According to PBE0-D3(BJ)//ωB97X-D3(BJ), the gas-phase dissociative electron attachment e⁻ + AlCl2(OtBu) → AlCl(OtBu)⁻ + Cl (remark: not checked against measurements) has a thermochemical reaction threshold ΔE(0 K) of 3.07 eV.
At the HSE06-D3//r²SCAN+rVV10 level, amorphous InGaZnO4 bearing 6.9 OH per nm², with adsorbed HCOOH (molecular adsorbate, areal density 0.86 nm⁻²) (remark: not checked against measurements; one small patch, and a learned potential made the glass; the surface is metastable, as it has a lower form) shows a ΔE_ads (negative means binding) of -1.08 eV.
At the r2SCAN level, V_In with added H near the a-HfO2/a-In2O3 interface (a-In2O3 side of interface 1, d = 3.0 Å) (remark: one site in one model; includes a wider rearrangement of the stack; not checked against measurements) shows an Eb(H) at constant q = +1 (vs. free H atom, Eb > 0 means bound) of 4.04 eV, an Eb(H) at constant q = 0 (vs. free H atom, Eb > 0 means bound) of 5.37 eV, an Eb(H) at constant q = -1 (vs. free H atom, Eb > 0 means bound) of 5.86 eV, an Eb(H) at constant q = -2 (vs. free H atom, Eb > 0 means bound) of 7.29 eV, an E_bind of H (isolated-atom reference, positive = stable against loss of the atom), EF at the amorphous In2O3 VBM of 4.94 eV and a dissociation energy for release of a free H atom, EF at midgap of a-In2O3 of 5.55 eV.
At the r²SCAN + T-matrix and Boltzmann transport level, an In_{Ge} center in tetragonal germanium dioxide (1×10²⁰ cm⁻³ of defects in the -1 charge state, neglecting phonon-carrier scattering) (remark: this method missed its lab check on dopants that give free carriers; the defect's scattering is probably a little low) shows an avg. phonon-defect relaxation rate 1/τ_def (f = 1.5 THz) of 0.38 ns⁻¹, an avg. phonon-defect relaxation rate 1/τ_def (f = 2 THz) of 1.4 ns⁻¹, an avg. phonon-defect relaxation rate 1/τ_def (f = 3 THz) of 51 ns⁻¹, an avg. phonon-defect relaxation rate 1/τ_def (f = 4 THz) of 84 ns⁻¹, an avg. phonon-defect relaxation rate 1/τ_def (f = 6 THz) of 70 ns⁻¹ and an avg. phonon-defect relaxation rate 1/τ_def (f = 8 THz) of 91 ns⁻¹.
According to ωB97M-V/C-PCM//B3LYP-D4, the aqueous-phase reaction of H3PO4 with SiH(NH2)2–NHSiH3 (hydrogen-rich nitride or polysilazane cluster model) that breaks the Si–N bond (3 additional explicit H₂O, etchant at 1 mol L⁻¹, associative reaction path) (remark: this method missed its lab check) has a relative Gibbs energy of the pre-reactive complex (25 °C, separated reactants as zero) of 9.1 kJ/mol, a ΔG‡(TS1) vs. separated reactants (Si–O formation, 25 °C) of 9.0 kJ/mol, a G(first intermediate, adduct) − G(separated reactants) at 25 °C of -32.8 kJ/mol, a TS2 free energy vs. free reactants (2 H transfers, 25 °C) of -7.2 kJ/mol, a ΔG(separated reactants → adduct Int2) at 25 °C of -58.8 kJ/mol and a Gibbs free energy change from the separate reactants to transition state 3 (forming the Si–O bond and transferring H) at 25 °C of -38.0 kJ/mol.
According to optB88-vdW//rev-vdW-DF2, metal–ligand bond scission in the adsorbed Rh(acac)3 precursor giving surface-bound Rh(acac)2 and acac species on Rh(111) (acac: acetylacetonate) (remark: the same calculation in rev-vdW-DF2 missed its lab check; only an estimate, as no saddle converged) has an activation energy (Ea) relative to the adsorbed reactant state of 0.77 eV and an apparent activation barrier, referenced to the gas-phase reactant of -1.75 eV.
At the PBEsol on r²SCAN geometries level, the Holt-type inversion boundary lying in the (10-10) plane of gallium nitride (P6_3mc, No. 186) (after in-plane rigid-body translation from the ideal configuration) (remark: not checked against measurements) shows a fault energy per unit area of 3234 mJ/m².
According to PBE0-D3(BJ)//ωB97X-D3(BJ), the gas-phase dissociation GeCl2(NMe2)2 → GeCl2(NMe2) + NMe2 (remark: not checked against measurements) has a dissociation energy at 0 K of 2.81 eV.
At the PBE0-D3(BJ)//ωB97X-D3(BJ) level, the reactant complex of the gas-phase abstraction Ir(EtCp)(chd) + H → Ir(cyclo[CH2CHCHCHCHCH])(EtCp) + H2 (doublet; chd: 1,3-cyclohexadiene) (remark: not checked against measurements) shows an enthalpy change from the free reactants at 298 K of -104.6 kJ/mol.
At the r2SCAN level, an extra O atom in amorphous W4N (in one cell, at the most stable site, with nearby atoms W 2.08, W 2.09, W 2.14, W 2.14 Å away) (remark: a most stable site has a host atom moved to another place, and a lower one may have been missed; a learned potential made the glass) shows a lowest of the three O vibrational frequencies with host atoms fixed of 442 cm⁻¹, an O vibrational frequency (host atoms fixed, middle of three modes) of 509 cm⁻¹ and an ω_max of the three O vibrational modes in the frozen-host approximation of 550 cm⁻¹.
At the harmonic transition-state theory on optB88-vdW//rev-vdW-DF2 level, *CH3N → *CH3 + *N on CoSi2(111) (Si-terminated) (remark: the same calculation in rev-vdW-DF2 missed its lab check on barriers; the surface itself rearranges) shows a log10(kf/s⁻¹) at 200 °C of -10.3, a log10(kf/s⁻¹) at 300 °C of -6.3 and a log10(kf/s⁻¹) at 400 °C of -3.4.
According to r2SCAN, the F_{O}-V_{O} complex in theta-alumina (energetically preferred configuration in each charge state) (remark: not checked against measurements) has a (1+/0) charge transition level above the VBM of 4.89 eV, a rate of change with pressure of ET − EV for the (+1/0) level of 12 meV/GPa and a d[EC − ε(+1/0)]/dP of 33 meV/GPa.
At the transition-state theory on HSE06-D3(BJ)//r²SCAN+rVV10 level, the reaction Ru(C5H5)* + H2 → RuH(C5H5)* + H* (with that H on an atom that held the fragment) on hydroxylated monoclinic ZrO2(-111), with 4.5 bridging OH per nm², carrying the product of O-H* + RuCp2 → O-Ru(C5H5)* + CpH (10 Pa gas pressure, 1.33 nm² cell) (remark: not checked against measurements; a lower path may exist; the precursor's own reaction is doubtful) shows an Arrhenius activation energy Ea with the adsorbed state as initial state, T = 250 °C of 0.82 eV, a common logarithm of the forward reaction rate coefficient (per second, from the adsorbed state) at 250 °C of 3.4, a common logarithm of the rate coefficient for the reverse process (per second) at 250 °C of -0.1 and a log10 of forward reaction events per site per second at 250 °C, disregarding the reverse reaction of -5.0.
At the PBEsol on r²SCAN geometries level, Cu on N's site in TiN (Fm-3m) (remark: not checked against measurements) shows a dissolution energy of Cu with bulk Cu and N2 as reference states of 6.21 eV.
At the r²SCAN on r²SCAN+rVV10 geometries level, an O atom (in C5MoO5; bonded to C, and to 3 Mo of the surface) of the adsorbed product of the step Mo(CO)6 → Mo(CO)5* + CO* on bare (110)-oriented molybdenum surface (adsorbed at a surface density of 0.89 × 10¹⁴ per cm²) (remark: the product may have lower forms) shows a Q_Bader of O (ground state) of -1.18 e, an atoms-in-molecules (AIM) charge on O with the core vacancy present and its charge counted of -0.79 e and a screening electrons gained by the adsorbate with the core hole (Bader count, which overstates charge transfer) of 0.80.
According to B2GP-PLYP-D3(BJ)//ωB97X-D3(BJ), BF2(OH2) → BF(OH2) + F (gas phase) (remark: not checked against measurements; a ligand is only loosely held, with no true bond) has a dissociation energy at 0 K of 5.06 eV.
At the harmonic transition-state theory on optB88-vdW//rev-vdW-DF2 level, the reaction Ti(CH2)* → Ti* + CH2* on Si-terminated C49-TiSi2(021) (axes a < c < b) (remark: the same calculation in rev-vdW-DF2 missed its lab check on barriers; the saddle has no imaginary mode on a rigid slab; an earlier saddle may be higher) shows a log10(kf/s⁻¹) at 200 °C of 9.7, a log10(kf/s⁻¹) at 300 °C of 10.3, a log10(kf/s⁻¹) at 400 °C of 10.7 and a 300 °C reverse rate constant per site at unit coverages, log10(k/s⁻¹) of 10.0.
According to r2SCAN, the fcc Cu(111) / 7.5 N atoms per nm² / fcc Cu(111) junction (listed from the bottom up, close-packed rows parallel, the two leads twinned) (remark: an idealized interface; a lower structure may exist) has a Q_Bader/A of the N of -9.6 e/nm².
According to r2SCAN, a Si dangling bond (backed by three Si, a centre of the Pb family) near the interface of SiO2/Si(110) (0.7 Å into the Si from interface 2, total charge 0, reaction: Si• + HF → Si-F + H) (remark: one path at one site in one model; the released atom ends up bonded, not free; an end point may not be fully relaxed; more than one step, with one saddle converged; not checked against measurements) has a transition-state energy relative to the isolated neutral dangling bond and gas-phase HF of 0.95 eV.
According to r²SCAN+rVV10//rev-vdW-DF2, the reaction Ru(PhEt)(chd)* → Ru(cyclo[C(CHCH3)CHCHCHCHCH])(chd)* + H* on Ru(0001) precovered with 7.5 O per nm² (1.59 nm² cell, PhEt: ethylbenzene, chd: 1,3-cyclohexadiene) (remark: the same calculation in rev-vdW-DF2 missed its lab check on clean surfaces' barriers) has an activation energy (Ea) relative to the adsorbed reactant state of 0.35 eV and a ΔETS relative to the clean surface (gas-phase reference for both) of 0.52 eV.
According to r²SCAN ΔSCF on r²SCAN+rVV10 geometries, a surface Hf atom (bonded to 6 O, and to C of the adsorbate; 0.8 Å below the adsorbate-free surface's top heavy atom) beside intact adsorbed GaMe3 on bare monoclinic HfO2(-111) (coverage 0.76 per nm²) (remark: its lab check passed, but had no case like this; less sure for a transition metal in a compound) has a Hf 4f7/2 chemical shift referenced to the substrate's own Hf 4f7/2 line of 0.07 eV, an initial-state Hf 4f7/2 chemical shift referenced to the substrate signal of 0.06 eV and a screening component of the substrate-referenced hafnium 4f7/2 binding-energy shift of 0.01 eV.
At the rev-vdW-DF2 level, solid Ga(C4H10NO)(Me)2 (C4H10NO has SMILES CNCCC[O-]) (molecular crystal, P21, Z = 2 (primitive cell)) (remark: this method missed its lab check on differences between like compounds; probably too high, as the crystal has no thermal expansion or disorder) shows a molar sublimation entropy Δ_subS_m(298 K, 1 bar) of 216 J/(mol K).
According to PBE0-D3(BJ), gaseous GeMe3(OCH2CF3) has a dipole moment of 2.85 D, an orbital energy of the HOMO of -7.76 eV, a theoretical H-L gap of 7.40 eV, a zero-point correction of 414.2 kJ/mol, a standard-state entropy at 298 K of 488 J/(mol K) and a harmonic frequency of the strongest IR band of 1181 cm⁻¹.
At the LC-ωPBE-D3(BJ)/SMD//B3LYP-D4 with no outer waters level, the aqueous equilibrium [Au(H2O)2]⁺ + C2H7NO ⇌ [Au(C2H7NO)(H2O)]⁺ + H2O (ligand, in any protonation state: ethanolamine) (remark: the same calculation in ωB97M-V/SMD missed its lab check; the method's mean absolute error on like measurements is 8.8 log units) shows a common logarithm of the equilibrium binding constant at 25 °C of 14.8.